Al₃Ti thermal ALD (substrate: Al-terminated Al₃Ti(110), pulse 1: Ti(N(CH₃)₂)4, pulse 2: Al(CH₃)₃, pulse 3: H₂), doses: 10 Pa for 2 s then 100 Pa for 10 s then 100 Pa for 10 s, with 5 s purges / a mean-field microkinetic model on optB88-vdW//rev-vdW-DF2 (worse than guessing on published processes) (remark: this model missed its lab check; the model has no sink for the precursor's carbon, so any that stays limits growth; saturation is unsure, as dense layers rebuild the surface; no growth of Al3Ti, with solid AlN favoured; that may be false, as this functional puts deposition too far uphill) / net Al deposition per ALD cycle at 300 °C: 0.00 atoms/nm² / net Ti deposition per ALD cycle at 300 °C: 0.00 atoms/nm²
thermal ALD of RuAl on Al-terminated RuAl(100) from Ru(chd)(CO)3, then AlCl3, then H2, doses: 10 Pa for 2 s then 100 Pa for 10 s then 100 Pa for 10 s, with 5 s purges, chd: 1,3-cyclohexadiene / a mean-field microkinetic model on rev-vdW-DF2 (worse than guessing on published processes) (remark: this model missed its lab check; growth from the precursor alone may be false; the model has no sink for the precursor's carbon, so any that stays limits growth; no growth of RuAl, with solid C favoured; that may be false, as this functional puts deposition too far uphill) / net Al deposition per ALD cycle at 100 °C: 0.00 atoms/nm² / net Ru deposition per ALD cycle at 100 °C: 0.00 atoms/nm² / net Al deposition per ALD cycle at 200 °C: 0.00 atoms/nm² / net Ru deposition per ALD cycle at 200 °C: 0.00 atoms/nm²